Relaxed structures from a DFT study of interstitial P in Al8SbAs7 (F-43m)

They can include metastable forms and reference structures, such as a clean host or a free molecule. Learned potentials proposed many of the starting structures, and made any amorphous part.

A periodic cell (Al32As28PSb4, charge +2, atomic moments summing to 0.5 μB), relaxed in r2SCAN:
65
Lattice="0 11.485 0 -11.485 0 0 0 0 11.485" pbc="T T T"
As -5.744 0.06 0.007
As -2.876 2.932 0.014
As -2.873 8.704 0.039
Al -9.89 1.441 1.409
Al -4.307 1.477 1.426
Al -7.172 4.334 1.438
Al -1.442 4.41 1.386
Al -10.092 7.276 1.394
Al -7.144 10.065 1.408
Al -4.207 7.292 1.532
Al -1.496 10.037 1.555
As -0.015 2.817 2.717
As -8.506 5.95 2.77
As -2.89 0.067 2.888
As -5.724 2.941 2.852
As -2.821 5.773 2.917
As -0.006 8.62 2.931
As -5.72 8.67 2.882
As -8.592 11.461 2.858
Al -9.392 3.971 3.664
Al -7.139 1.438 4.157
Al -1.473 1.439 4.35
Al -4.323 4.378 4.31
Al -4.234 10.029 4.267
Al -10.056 10.075 4.321
Al -1.46 7.227 4.359
Al -7.13 7.276 4.356
Sb -11.205 3.696 5.468
As -5.723 5.819 5.746
Sb -5.726 0.022 5.77
As -0.003 0.027 5.752
As -8.446 2.812 5.764
As -2.887 2.987 5.776
As -8.666 8.619 5.756
As -2.866 8.661 5.768
P -0.334 6.046 6.081
Al -10.084 1.44 7.22
Al -7.121 4.408 7.192
Al -10.096 7.226 7.209
Al -4.351 7.285 7.198
Al -7.29 10.037 7.246
Al -1.449 10.097 7.198
Al -4.255 1.541 7.27
Al -1.642 4.511 7.392
As -2.877 0.045 8.63
As -8.623 0.067 8.637
As -5.748 2.931 8.626
As -0.026 2.986 8.635
As -8.653 5.773 8.569
As -5.775 8.704 8.623
As -0.019 8.661 8.616
As -3 5.907 8.749
Al -1.518 1.542 10.007
Al -4.294 4.291 10.044
Al -7.268 7.292 9.958
Al -10.002 10.03 9.982
Al -7.162 1.478 10.056
Al -10.045 4.378 10.071
Al -1.449 7.284 10.1
Al -4.324 10.111 10.074
Sb -0.018 0.021 11.479
As -8.587 2.942 11.474
As -11.481 5.819 11.471
Sb -5.726 5.86 11.477
As -8.618 8.67 11.47

A periodic cell (Al32As28PSb4, charge +3), relaxed in r2SCAN:
65
Lattice="0 11.485 0 -11.485 0 0 0 0 11.485" pbc="T T T"
Sb -11.478 0.061 0.001
As -5.736 0.059 0.002
As -2.871 2.942 0.007
As -11.474 5.817 0
As -8.601 8.682 0.001
Al -4.34 1.502 1.399
Al -1.476 4.429 1.403
Al -10.054 7.279 1.401
Al -7.157 10.11 1.421
Al -9.941 1.536 1.476
Al -7.204 4.309 1.47
Al -4.229 7.31 1.509
Al -1.473 9.999 1.482
As -11.482 2.972 2.839
As -8.53 5.915 2.795
As -2.964 11.451 2.773
As -8.593 0.051 2.858
As -5.727 2.946 2.866
As -2.834 5.824 2.901
As -11.47 8.639 2.91
As -5.737 8.682 2.866
Al -1.6 1.347 4.138
Al -7.212 1.536 4.206
Al -9.931 4.617 4.195
Al -4.332 4.426 4.263
Al -1.399 7.203 4.337
Al -7.136 7.279 4.318
Al -4.254 10.002 4.272
Al -9.999 10.087 4.264
As -11.482 0.016 5.746
Sb -5.737 0.061 5.743
Sb -11.474 2.914 5.74
As -8.575 2.972 5.746
As -2.896 2.97 5.743
P -11.476 5.823 5.74
As -5.735 5.817 5.74
As -8.644 8.638 5.735
As -2.824 8.638 5.747
Al -10.072 7.203 7.149
Al -7.139 4.429 7.226
Al -4.332 7.273 7.172
Al -7.216 9.998 7.223
Al -1.477 10.084 7.228
Al -4.26 1.531 7.283
Al -1.525 4.604 7.274
Al -9.873 1.346 7.35
As -2.884 0.044 8.634
As -5.743 2.942 8.62
As -11.478 2.97 8.646
As -8.636 5.824 8.584
As -11.482 8.637 8.575
As -5.731 8.675 8.619
As -2.927 5.904 8.676
As -8.508 11.451 8.713
Al -1.534 1.531 10.009
Al -4.26 4.305 10.008
Al -7.243 7.309 9.981
Al -10.007 10.001 10.003
Al -7.134 1.502 10.09
Al -9.997 4.426 10.081
Al -1.422 7.272 10.081
Al -4.322 10.102 10.072
As -8.599 2.946 11.477
Sb -5.729 5.828 11.482
As -2.868 8.675 11.481

A periodic cell (Al64As56PSb8, charge +3), relaxed in r2SCAN:
129
Lattice="-11.485 0 11.485 0 11.485 11.485 -11.485 11.485 0" pbc="T T T"
As -2.871 2.871 0.001
As -5.747 2.876 2.878
As -2.841 5.731 2.897
As -8.617 5.752 2.875
As -5.731 8.6 2.873
As -8.596 11.417 2.85
Al -4.344 4.344 4.286
Al -7.175 7.174 4.302
Al -10.043 10.008 4.302
Al -13.002 12.8 4.296
Sb -11.365 14.846 5.642
Sb -5.753 0.008 5.747
Sb -11.481 5.744 5.739
As -5.749 5.753 5.749
As -8.61 8.606 5.739
As -11.483 11.448 5.743
As -8.619 2.875 5.75
As -2.872 2.943 5.765
As -2.848 8.592 5.758
Sb -5.716 11.474 5.764
P -0.216 5.872 5.96
Al -7.185 4.315 7.168
Al -9.993 7.23 7.233
Al -4.369 7.236 7.166
Al -12.929 10.017 7.187
Al -7.247 9.988 7.226
Al -10.033 12.787 7.269
Al -15.742 12.962 7.277
Al -13.149 16.033 7.401
As -5.749 2.88 8.61
As -14.351 5.747 8.609
As -8.611 5.742 8.612
As -11.484 8.608 8.614
As -0.015 8.594 8.591
As -5.76 8.652 8.626
As -14.354 11.459 8.611
As -2.873 11.479 8.616
As -11.504 14.426 8.616
As -5.742 14.356 8.615
As -8.639 17.216 8.584
As -8.572 11.463 8.674
As -3.022 5.899 8.768
Al -10.052 4.308 10.023
Al -12.927 7.181 10.039
Al -7.259 7.257 9.98
Al -10.014 9.982 10.007
Al -18.643 12.895 10.031
Al -13.02 12.959 9.999
Al -15.779 15.716 10.038
Al -15.802 10.039 10.057
Al -4.318 10.078 10.064
Al -7.16 12.948 10.082
Al -10.026 15.829 10.088
Al -12.906 18.722 10.114
As -8.587 2.88 11.452
Sb -17.227 5.747 11.485
As -11.476 5.747 11.453
Sb -5.729 5.806 11.474
As -14.348 8.612 11.479
As -8.617 8.633 11.494
As -2.88 8.653 11.506
As -17.221 11.477 11.479
Sb -11.487 11.491 11.496
As -5.75 11.497 11.497
Sb -0.022 11.476 11.459
As -14.35 14.364 11.491
As -8.618 14.361 11.492
As -11.49 17.236 11.493
As -8.616 20.085 11.473
Al -12.949 4.373 12.854
Al -10.101 7.221 12.864
Al -18.627 10.007 12.883
Al -7.183 10.07 12.929
Al -21.37 12.889 12.89
Al -15.773 12.895 12.899
Al -4.335 12.947 12.907
Al -18.65 15.735 12.907
Al -12.91 15.799 12.929
Al -10.045 18.659 12.918
Al -15.715 7.24 12.979
Al -12.982 9.971 12.998
Al -9.996 12.986 12.995
Al -7.241 15.75 12.986
Al -15.721 18.744 13.003
Al -12.968 21.477 12.994
As -8.498 5.886 14.241
As -11.485 2.839 14.26
As -2.924 11.469 14.324
As -17.195 14.364 14.329
As -11.484 8.566 14.405
As -5.748 8.633 14.364
As -14.348 11.484 14.361
As -8.622 11.479 14.366
As -11.491 14.359 14.362
As -14.354 17.226 14.354
As -11.481 20.091 14.354
Al -20.972 15.509 15.226
Al -18.633 12.886 15.623
Al -15.711 9.972 15.721
Al -7.252 12.987 15.74
Al -9.991 15.735 15.734
Al -12.975 18.715 15.736
Al -12.933 7.152 15.815
Al -10.056 10.051 15.8
Al -12.909 12.915 15.796
Al -15.765 15.792 15.795
Al -18.606 18.706 15.844
Al -15.747 21.471 15.758
As -8.663 8.565 17.229
As -11.485 11.48 17.227
As -20.001 14.322 17.229
As -14.344 14.354 17.221
As -17.195 17.231 17.219
As -14.355 20.093 17.228
Al -12.917 10.065 18.66
Al -10.054 12.915 18.651
Al -15.712 12.995 18.724
Al -12.973 15.74 18.715
Al -18.596 15.858 18.693
Al -21.56 18.637 18.677
Al -15.78 18.666 18.668
Al -18.741 21.456 18.724
As -8.619 11.484 20.091
As -11.479 14.355 20.087
As -17.222 20.095 20.089
Al -12.982 12.995 21.455
Al -15.73 15.753 21.473
Al -18.721 18.725 21.458
Al -21.464 21.459 21.455

A periodic cell (Al32As28PSb4, charge +2, atomic moments summing to 0.5 μB), relaxed in r2SCAN with forces of up to 0.27 eV/Å left:
65
Lattice="0 11.485 0 -11.485 0 0 0 0 11.485" pbc="T T T"
As -2.899 2.887 0.004
Sb -5.656 5.756 0.046
As -0.033 5.76 0.018
As -8.652 8.726 0
P -8.164 5.739 0.547
Al -4.294 1.401 1.42
Al -1.467 4.327 1.431
Al -10.184 7.322 1.418
Al -7.188 10.106 1.444
Al -10.073 1.395 1.537
Al -7.183 3.825 1.466
Al -1.549 10.001 1.499
Al -4.221 7.305 1.599
As -0.061 2.846 2.842
As -2.887 0.011 2.882
As -2.867 5.749 2.903
As -8.659 5.853 2.897
As -5.768 8.663 2.877
As -0.059 8.683 2.915
As -8.636 11.471 2.908
As -5.664 2.794 2.966
Al -10.052 4.17 4.221
Al -1.462 1.426 4.33
Al -7.265 1.457 4.298
Al -1.503 7.253 4.282
Al -4.25 10.005 4.265
Al -4.29 4.345 4.359
Al -7.123 7.246 4.351
Al -10.08 10.068 4.354
As -8.631 2.883 5.737
Sb -11.462 5.749 5.728
As -8.635 8.603 5.745
As -0.027 0.016 5.76
As -2.878 2.877 5.754
As -5.755 5.755 5.752
As -2.887 8.621 5.761
Sb -5.746 11.472 5.758
Al -10.09 1.452 7.172
Al -4.255 1.485 7.233
Al -1.49 4.246 7.238
Al -7.199 4.324 7.164
Al -4.323 7.186 7.176
Al -7.253 9.978 7.222
Al -1.454 10.063 7.18
Al -9.992 7.227 7.26
As -2.875 0.014 8.621
As -5.807 2.837 8.58
As -11.473 2.904 8.632
As -2.909 5.745 8.619
As -5.723 8.642 8.611
As -0.043 8.591 8.598
As -8.647 11.468 8.559
As -8.598 5.74 8.652
Al -4.269 4.146 9.908
Al -10.057 10.02 9.932
Al -7.175 1.327 9.995
Al -1.506 1.525 9.98
Al -7.248 7.331 9.974
Al -10.049 4.322 10.101
Al -1.462 7.167 10.052
Al -4.303 10.07 10.055
As -8.692 2.657 11.425
As -2.901 8.599 11.477
As -5.739 11.482 11.482
Sb -0.064 11.463 11.46

A periodic cell (Al32As28PSb4, charge +1), relaxed in r2SCAN with forces of up to 0.10 eV/Å left:
65
Lattice="0 11.485 0 -11.485 0 0 0 0 11.485" pbc="T T T"
As -5.756 0.022 0.014
Sb -0.003 0.023 0.01
As -2.881 2.9 0.037
Sb -5.739 5.747 0.006
As -0.022 5.751 0.015
As -2.894 8.641 0.025
Al -4.348 1.467 1.434
Al -10.066 7.164 1.433
Al -7.318 10.145 1.36
Al -10.018 1.538 1.497
Al -7.261 4.259 1.486
Al -1.459 4.358 1.462
Al -4.26 7.26 1.516
Al -1.467 9.989 1.49
As -6.11 8.48 2.683
As -2.771 0.111 2.836
As -8.67 0.029 2.886
As -5.737 2.91 2.865
As -0.02 2.91 2.872
As -8.693 5.679 2.865
As -2.886 5.799 2.928
As -11.461 8.63 2.87
Al -7.274 1.548 4.179
Al -1.375 1.501 4.34
Al -9.997 4.199 4.275
Al -4.331 4.336 4.329
Al -7.348 7.095 4.334
Al -1.395 7.221 4.272
Al -10.087 10.071 4.342
Al -3.538 10.143 4.54
P -5.497 9.132 4.8
Sb -5.848 0.018 5.724
As -2.877 2.888 5.735
As -5.76 5.763 5.735
As -11.459 0.052 5.779
As -8.58 2.87 5.772
Sb -11.46 5.691 5.782
As -8.71 8.609 5.77
As -2.505 8.563 6.005
Al -4.324 7.242 7.14
Al -10.039 1.468 7.209
Al -4.157 1.461 7.245
Al -7.149 4.316 7.186
Al -1.525 4.26 7.277
Al -10.017 7.218 7.295
Al -7.319 9.982 7.271
Al -1.236 10.106 7.352
As -5.724 2.826 8.579
As -0.002 2.896 8.634
As -8.595 5.731 8.629
As -2.903 5.779 8.619
As -5.741 8.656 8.605
As -8.634 0.033 8.654
As -11.424 8.593 8.742
As -2.837 11.477 8.665
Al -1.495 1.537 10.027
Al -4.249 4.243 9.981
Al -7.221 7.247 9.982
Al -9.968 10.005 10.044
Al -7.178 1.45 10.058
Al -10.063 4.33 10.068
Al -1.465 7.173 10.09
Al -4.328 10.069 10.076
As -8.623 2.884 11.475
As -8.625 8.595 11.479

A periodic cell (Al32As28PSb4, atomic moments summing to 0.5 μB), relaxed in r2SCAN with forces of up to 0.19 eV/Å left:
65
Lattice="0 11.485 0 -11.485 0 0 0 0 11.485" pbc="T T T"
As -7.724 2.537 0.831
Al -4.325 1.454 1.382
Al -1.423 4.332 1.393
Al -10.047 7.233 1.388
Al -7.143 10.065 1.398
Al -9.93 1.521 1.477
Al -4.21 7.272 1.474
Al -1.485 10.022 1.471
Al -7.023 4.55 1.814
As -2.865 0.035 2.825
As -11.456 2.904 2.817
As -2.843 5.762 2.847
As -11.476 8.644 2.837
As -5.72 8.633 2.848
As -8.657 5.881 2.942
As -8.602 11.437 2.883
As -5.589 2.905 2.981
Al -7.212 1.502 4.22
Al -9.991 4.269 4.239
Al -1.472 7.263 4.215
Al -4.227 10.021 4.22
Al -1.411 1.447 4.262
Al -7.149 7.239 4.328
Al -10.05 10.039 4.302
Al -4.215 4.353 4.366
As -11.48 0.007 5.696
Sb -5.73 0.001 5.724
As -8.6 2.886 5.707
As -2.861 2.851 5.725
As -5.721 5.767 5.724
Sb -0.011 5.76 5.725
As -8.609 8.621 5.722
As -2.86 8.629 5.712
Al -10.045 1.43 7.127
Al -7.164 4.322 7.139
Al -1.43 10.073 7.136
Al -4.267 1.498 7.237
Al -1.557 4.278 7.168
Al -4.297 7.192 7.151
Al -9.996 7.261 7.201
Al -7.21 9.954 7.186
As -0.076 2.888 8.467
As -8.586 11.435 8.508
As -5.783 2.88 8.612
As -8.599 5.777 8.56
As -2.887 5.76 8.598
As -5.716 8.608 8.584
As -0.011 8.63 8.579
As -2.867 11.48 8.585
Al -10.232 4.457 9.849
Al -1.491 1.516 9.939
Al -9.971 10.003 9.928
Al -7.246 1.403 10.008
Al -4.263 4.247 9.973
Al -1.438 7.199 10.019
Al -7.235 7.259 9.965
Al -4.286 10.03 10.023
P -9.323 2.517 10.682
Sb -11.466 0.014 11.437
As -2.837 8.635 11.45
As -5.716 11.457 11.409
As -2.861 2.89 11.455
Sb -5.717 5.792 11.461
As -0.011 5.799 11.461
As -8.599 8.642 11.451

A periodic cell (Al32As28PSb4, charge +2, atomic moments summing to 0.5 μB), relaxed in r2SCAN:
65
Lattice="0 11.485 0 -11.485 0 0 0 0 11.485" pbc="T T T"
As -5.735 0.053 0
As -2.876 2.943 0.004
As -11.478 5.791 -0.001
Sb -5.737 5.829 0.003
As -8.606 8.676 0.006
Al -4.333 1.496 1.404
Al -1.474 4.41 1.42
Al -10.055 7.25 1.396
Al -7.16 10.105 1.425
Al -9.943 1.539 1.489
Al -7.22 4.313 1.485
Al -4.227 7.309 1.512
Al -1.477 10.02 1.471
As -11.48 2.963 2.842
As -8.565 5.888 2.829
As -2.944 11.47 2.794
As -8.602 0.034 2.867
As -5.729 2.942 2.862
As -2.828 5.83 2.91
As -11.472 8.635 2.86
As -5.741 8.675 2.87
Al -1.522 1.292 4.208
Al -7.224 1.538 4.208
Al -4.319 4.409 4.269
Al -10.018 4.669 4.282
Al -7.132 7.25 4.319
Al -1.412 7.273 4.335
Al -9.998 10.016 4.263
Al -4.267 10.019 4.266
Sb -5.729 0.083 5.743
Sb -11.45 2.941 5.716
As -8.577 2.962 5.745
As -2.869 2.977 5.735
As -5.734 5.791 5.743
As -8.595 8.634 5.738
As -2.874 8.646 5.748
As -11.468 11.346 5.733
P -0.006 6 5.756
Al -7.156 4.409 7.223
Al -1.47 4.658 7.218
Al -10.07 7.272 7.162
Al -4.342 7.258 7.172
Al -7.205 10.02 7.227
Al -1.47 10.037 7.219
Al -9.943 1.291 7.273
Al -4.237 1.554 7.274
As -2.867 0.044 8.617
As -5.739 2.944 8.625
As -11.471 2.977 8.62
As -8.645 5.829 8.578
As -11.484 8.646 8.622
As -5.731 8.677 8.619
As -2.912 5.894 8.661
As -8.528 11.469 8.694
Al -1.524 1.553 9.987
Al -4.257 4.315 10.007
Al -7.247 7.308 9.978
Al -10.001 10.019 10.016
Al -7.139 1.496 10.083
Al -10.004 4.409 10.068
Al -1.423 7.257 10.091
Al -4.31 10.108 10.061
Sb -11.478 0.082 11.48
As -8.596 2.942 11.479
As -2.868 8.677 11.481

A periodic cell (Al32As28PSb4, atomic moments summing to 0.5 μB), relaxed in r2SCAN with forces of up to 0.18 eV/Å left:
65
Lattice="0 11.485 0 -11.485 0 0 0 0 11.485" pbc="T T T"
As -11.462 5.768 0
Sb -5.734 5.772 0.013
Al -4.289 1.462 1.429
Al -1.412 4.327 1.429
Al -10.02 7.186 1.421
Al -1.426 9.9 1.4
Al -7.131 10.067 1.417
Al -9.929 1.499 1.469
Al -7.267 4.283 1.464
Al -4.229 7.23 1.523
As -2.81 11.377 2.702
As -11.406 2.895 2.824
As -5.763 2.944 2.814
As -8.566 0.005 2.862
As -2.846 5.72 2.907
As -8.602 5.782 2.866
As -11.435 8.608 2.867
As -5.726 8.633 2.872
Al -1.139 1.163 4.06
Al -7.198 1.54 4.21
Al -9.946 4.262 4.249
Al -1.464 7.243 4.249
Al -4.196 10.011 4.215
Al -7.178 7.214 4.304
Al -9.977 10.035 4.296
Al -4.326 4.31 4.356
As -3.186 2.046 4.837
Sb -5.663 0.079 5.722
As -8.565 2.901 5.737
Sb -11.435 5.761 5.74
As -5.772 5.808 5.721
As -2.836 8.637 5.733
As -8.559 8.651 5.742
As -11.368 11.44 5.75
P -3.244 3.627 6.49
Al -9.981 1.453 7.154
Al -7.16 4.362 7.181
Al -4.283 7.192 7.158
Al -9.955 7.279 7.234
Al -7.171 10.034 7.228
Al -1.403 10.074 7.159
Al -4.229 1.634 7.337
Al -1.319 4.398 7.447
As -8.567 0.023 8.6
As -2.826 0.048 8.593
As -11.389 2.857 8.649
As -8.593 5.785 8.622
As -11.46 8.648 8.613
As -5.696 8.648 8.6
As -5.819 2.914 8.698
As -2.848 5.858 8.698
Al -1.454 1.512 10.005
Al -4.237 4.287 10.005
Al -7.193 7.274 9.987
Al -9.946 10.016 9.972
Al -4.28 10.092 10.038
Al -7.188 1.442 10.087
Al -10.015 4.344 10.062
Al -1.397 7.235 10.087
Sb -11.439 0.005 11.476
As -5.716 0.027 11.476
As -8.609 2.899 11.466
As -2.842 2.895 11.482
As -8.583 8.638 11.481
As -2.876 8.603 11.461

A periodic cell (Al64As56PSb8, charge -1), relaxed in r2SCAN:
129
Lattice="-11.485 0 11.485 0 11.485 11.485 -11.485 11.485 0" pbc="T T T"
Sb -0.005 0.007 0.012
As -2.876 2.874 0.006
As -8.61 8.632 0.02
As -2.876 0.005 2.876
As -5.734 2.872 2.874
As -0.019 2.875 2.877
As -2.874 5.74 2.873
As -8.604 5.756 2.87
As -8.663 11.473 2.921
Al -4.311 4.317 4.319
Al -7.168 7.189 4.315
Al -10.085 10.044 4.305
Al -12.914 12.915 4.317
As -2.874 2.872 5.743
Sb -0.009 5.745 5.749
As -8.61 8.628 5.735
As -2.88 8.626 5.749
As -8.603 2.868 5.758
As -5.744 5.748 5.751
Sb -11.464 5.755 5.757
As -14.347 8.61 5.755
Sb -17.221 11.478 5.752
As -11.494 11.478 5.752
As -8.672 14.334 5.784
Al -7.169 4.313 7.192
Al -9.958 7.243 7.246
Al -4.308 7.181 7.182
Al -12.905 10.047 7.168
Al -7.213 10.021 7.205
Al -10.08 12.922 7.186
Al -15.729 12.975 7.248
Al -12.987 15.741 7.244
As -8.611 5.732 8.632
As -2.881 5.747 8.629
As -14.346 5.75 8.614
As -11.476 8.61 8.611
As -5.747 8.614 8.615
As -0.004 8.619 8.622
As -20.094 11.504 8.634
As -14.337 11.468 8.603
As -8.605 11.493 8.6
As -2.877 11.484 8.612
As -17.229 14.35 8.628
As -11.477 14.366 8.611
As -8.617 17.225 8.618
Al -10.085 4.3 10.047
Al -12.904 7.165 10.049
Al -7.212 7.204 10.021
Al -15.769 9.98 9.983
Al -9.953 9.975 9.977
Al -7.167 12.915 10.043
Al -12.93 12.964 9.959
Al -15.732 15.718 10.01
Al -4.31 10.048 10.05
Al -18.656 12.934 10.101
Al -10.052 15.802 10.053
Al -12.919 18.663 10.057
As -17.192 11.352 11.355
As -14.259 14.361 11.439
As -8.661 2.919 11.475
As -11.492 5.749 11.479
Sb -17.222 5.751 11.481
As -14.336 8.6 11.47
As -8.606 8.596 11.495
As -2.878 8.609 11.486
Sb -11.453 11.465 11.468
As -5.743 11.48 11.484
As -8.604 14.359 11.475
Sb -17.223 17.176 11.542
As -11.478 17.235 11.487
Al -15.535 12.684 12.683
Al -12.913 4.315 12.916
Al -10.079 7.182 12.924
Al -7.168 10.039 12.917
Al -18.657 10.099 12.935
Al -4.311 12.913 12.915
Al -12.88 15.791 12.927
Al -10.049 18.671 12.916
Al -15.729 7.246 12.977
Al -12.932 9.957 12.968
Al -21.474 12.985 12.987
Al -9.971 12.968 12.97
Al -7.229 15.739 12.977
Al -15.732 18.71 12.991
Al -12.985 21.475 12.979
Al -18.702 15.688 13.075
As -17.556 13.494 13.497
As -8.671 5.779 14.335
As -17.229 8.626 14.352
As -11.477 8.608 14.368
As -14.263 11.439 14.362
As -8.603 11.473 14.361
As -11.451 14.356 14.358
As -14.308 17.239 14.356
As -17.231 20.089 14.366
As -11.49 20.093 14.353
P -17.599 15.135 15.137
Al -12.987 7.241 15.743
Al -15.732 10.008 15.721
Al -7.228 12.975 15.741
Al -18.706 13.075 15.691
Al -21.48 15.739 15.741
Al -9.969 15.744 15.746
Al -12.957 18.728 15.74
Al -15.73 21.466 15.739
Al -10.052 10.051 15.803
Al -12.879 12.924 15.793
Al -18.67 18.638 15.795
Al -15.668 15.97 15.972
As -8.617 8.615 17.225
Sb -17.224 11.542 17.176
As -11.477 11.485 17.238
As -14.31 14.351 17.239
As -17.219 17.338 17.34
Al -18.67 15.794 18.641
Al -12.918 10.055 18.665
Al -10.048 12.914 18.672
Al -15.733 12.988 18.712
Al -12.958 15.736 18.73
Al -21.48 18.725 18.726
Al -15.788 18.71 18.714
Al -18.737 21.484 18.728
As -11.491 14.349 20.094
As -17.232 14.363 20.092
As -17.244 20.095 20.095
Al -12.983 12.976 21.479
Al -15.731 15.737 21.469
Al -18.735 18.727 21.487
Al -21.477 21.485 21.486

A periodic cell (Al64As56PSb8, charge +1), relaxed in r2SCAN:
129
Lattice="-11.485 0 11.485 0 11.485 11.485 -11.485 11.485 0" pbc="T T T"
Sb 0.001 0.003 0.001
As -8.598 5.757 2.898
As -11.466 8.631 2.899
Al -4.386 4.323 4.161
Al -12.829 12.817 4.166
Al -7.157 7.181 4.327
Al -10.02 10.053 4.323
As -3.022 2.628 5.382
As -5.726 5.723 5.733
As -11.47 11.488 5.737
As -8.607 2.87 5.758
Sb -11.48 5.747 5.751
As -14.354 8.621 5.759
As -8.593 8.617 5.75
As -2.843 8.585 5.755
Sb -5.725 11.466 5.756
As -8.584 14.34 5.754
P -2.36 4.74 5.989
Al -7.167 4.319 7.165
Al -4.261 7.128 7.177
Al -9.978 7.237 7.235
Al -12.905 10.055 7.171
Al -10.026 12.907 7.152
Al -15.722 12.975 7.249
Al -7.222 9.984 7.257
Al -12.826 16.035 7.964
As -8.594 0.027 8.613
As -11.479 2.872 8.615
As -5.69 2.921 8.611
As -14.358 5.748 8.613
As -8.598 5.74 8.61
As -17.226 8.627 8.603
As -11.482 8.616 8.607
As -5.71 8.598 8.608
As -14.326 11.502 8.613
As -8.615 11.49 8.619
As -2.877 11.476 8.622
As -5.751 14.35 8.621
As -8.624 17.205 8.635
As -0.03 8.648 8.676
As -11.385 14.314 8.732
As -14.412 17.489 8.996
Al -10.041 4.313 10.037
Al -12.912 7.177 10.038
Al -7.227 7.244 9.984
Al -9.991 9.985 9.992
Al -15.794 10.073 10.038
Al -18.617 12.938 10.04
Al -4.321 10.06 10.062
Al -7.179 12.916 10.059
Al -12.988 12.972 10.051
Al -15.75 15.748 10.107
Al -10.006 15.81 10.15
Al -12.876 18.824 10.288
As -14.353 8.632 11.446
As -8.585 2.885 11.46
As -11.473 5.745 11.462
Sb -5.778 5.776 11.547
As -20.088 8.624 11.503
As -8.609 8.611 11.486
As -17.211 11.498 11.484
Sb -11.47 11.478 11.501
As -5.764 11.476 11.485
As -8.614 14.332 11.509
As -2.88 14.345 11.476
As -14.341 14.364 11.544
Sb -5.764 17.225 11.463
As -2.908 8.711 11.598
As -11.456 17.25 11.555
Al -12.923 4.319 12.861
Al -10.059 7.175 12.9
Al -15.749 7.26 12.919
Al -7.187 10.049 12.927
Al -18.638 10.06 12.919
Al -15.792 12.91 12.945
Al -4.332 12.917 12.894
Al -21.432 12.969 12.938
Al -12.995 9.999 12.967
Al -9.997 12.972 13.014
Al -18.737 15.731 13.009
Al -7.273 15.749 12.96
Al -12.903 15.812 12.967
Al -15.744 18.738 13.034
Al -10.021 18.683 12.965
Al -12.959 21.509 13.026
As -11.474 2.863 14.283
As -14.369 5.752 14.267
As -11.48 8.629 14.324
As -2.903 11.473 14.336
As -5.811 14.344 14.283
As -8.643 5.749 14.376
As -17.219 8.61 14.354
As -5.781 8.618 14.395
As -20.083 11.483 14.354
As -14.35 11.483 14.375
As -8.624 11.46 14.379
As -17.217 14.362 14.37
As -11.484 14.357 14.386
As -14.356 17.234 14.386
Al -13.003 7.26 15.655
Al -15.719 9.97 15.744
Al -18.691 12.957 15.736
Al -7.253 12.985 15.725
Al -21.435 15.634 15.687
Al -15.739 21.469 15.749
Al -10.079 10.044 15.803
Al -12.916 12.916 15.815
Al -9.98 15.74 15.751
Al -15.794 15.799 15.815
Al -18.682 18.646 15.822
Al -12.969 18.733 15.751
Sb -11.481 5.698 17.116
As -8.696 8.553 17.249
As -11.486 11.482 17.242
Sb -5.76 11.49 17.229
As -14.356 14.358 17.234
As -17.233 17.229 17.241
Al -12.924 10.061 18.668
Al -10.053 12.923 18.663
Al -15.731 12.979 18.728
Al -12.976 15.737 18.725
Al -18.649 15.795 18.673
Al -15.794 18.662 18.664
Al -18.756 21.457 18.718
Al -21.544 18.701 18.832
Al -12.977 12.976 21.47
Al -15.736 15.735 21.471
Al -18.725 18.742 21.47
Al -21.442 21.503 21.489
